DFT results

Within DFT-r2SCAN, SrMgIn2 [Cmcm] is found to have a hyperbolic spectral bandwidth Δ(ħω) of 0.00 eV and a mean imaginary part of the interband dielectric function from 800 to 2500 nm of 35. Within DFT-r2SCAN, BaNiRhSb<sub>2</sub> [#119] is found to have a hyperbolic spectral bandwidth Δ(ħω) of 0.00 eV and a mean imaginary part of the interband dielectric function from 800 to 2500 nm of 21. Ca<sub>2</sub>Pt<sub>4</sub>InGe<sub>3</sub> [#115] was studied in DFT-r2SCAN, where its hyperbolic spectral bandwidth Δ(ħω) equals 0.00 eV and its mean imaginary part of the interband dielectric function from 800 to 2500 nm equals 40. Within DFT-r2SCAN, Mg4NiPt2 [R-3m] is found to have a hyperbolic spectral bandwidth Δ(ħω) of 0.00 eV and a mean imaginary part of the interband dielectric function from 800 to 2500 nm of 46. Co3Be2Ge [P-3m1] was studied in DFT-r2SCAN, where its hyperbolic spectral bandwidth Δ(ħω) equals 0.00 eV and its mean imaginary part of the interband dielectric function from 800 to 2500 nm equals 19. Au<sub>3</sub>InSn [#59] was studied in DFT-r2SCAN, where its hyperbolic spectral bandwidth Δ(ħω) equals 0.00 eV and its mean imaginary part of the interband dielectric function from 800 to 2500 nm equals 60. Within DFT-r2SCAN, ScHfAg<sub>6</sub> [#25] is found to have a hyperbolic spectral bandwidth Δ(ħω) of 0.00 eV and a mean imaginary part of the interband dielectric function from 800 to 2500 nm of 30. La8P3NSe4 [R-3m] was studied in r²SCAN+rVV10, where its hyperbolic spectral bandwidth Δ(ħω) equals 0.00 eV and its mean imaginary part of the interband dielectric function from 800 to 2500 nm equals 7.4. LaMg<sub>3</sub>Pd<sub>2</sub> [#12] was studied in DFT-r2SCAN, where its hyperbolic spectral bandwidth Δ(ħω) equals 0.00 eV and its mean imaginary part of the interband dielectric function from 800 to 2500 nm equals 50. Hf<sub>3</sub>Mo<sub>2</sub>Zn [#65] was studied in DFT-r2SCAN, where its hyperbolic spectral bandwidth Δ(ħω) equals 0.00 eV and its mean imaginary part of the interband dielectric function from 800 to 2500 nm equals 42. Within DFT-r2SCAN, Mg<sub>7</sub>Pd<sub>2</sub>Ga<sub>2</sub> [#12] is found to have a hyperbolic spectral bandwidth Δ(ħω) of 0.00 eV and a mean imaginary part of the interband dielectric function from 800 to 2500 nm of 48. Ba<sub>2</sub>Zn<sub>3</sub>Sn [#69] was studied in DFT-r2SCAN, where its hyperbolic spectral bandwidth Δ(ħω) equals 0.00 eV and its mean imaginary part of the interband dielectric function from 800 to 2500 nm equals 34.